## BaBeO<sub>2</sub> (space group No. 167)
HSEsol results
calculated electronic band gap: 5.15 eV

## Ba<sub>3</sub>Ga<sub>3</sub>Ti<sub>2</sub>NbO<sub>14</sub> (space group No. 150)
GGA-PBEsol results
mean atomic volume: 14.8 Å3/atom

## V<sub>4</sub>O<sub>9</sub>(001) surface (space group No. 12)
r²SCAN results
workfunction: 6.68 eV

## LiMg<sub>30</sub>IrV<sub>16</sub>O<sub>72</sub> (space group No. 143)
r²SCAN results
E<sub>f</sub>: -2.73 eV/atom

## MgBe<sub>2</sub>P<sub>2</sub> (space group No. 164)
r²SCAN results
bulk modulus K: 94 GPa

## Ba<sub>3</sub>SrTh<sub>4</sub>O<sub>12</sub> (space group No. 161)
r²SCAN results
E<sub>f</sub>: -3.61 eV/atom

## CsSr<sub>3</sub>Nb<sub>8</sub>O<sub>16</sub> (space group No. 6)
r²SCAN results
shear modulus of elasticity: 62 GPa
Young modulus: 164 GPa

## Hf4TlGaPbN2 (space group P3m1)
r²SCAN results
bulk modulus K: 111 GPa